DFT-PBEsol predicts that a (001) slab of cubic chromium(III) nitride (6.1-Å-thick slab) (remark: not the ground state) has a surface energy σ of 0.95 J m-2.
DFT (LDA) predicts that the (100) surface of TaRhNiCu (I-4m2) (7.6 Å film) (remark: doubtful: it includes the strain energy of another functional's geometry) has a surface energy σ of 2.94 J m-2.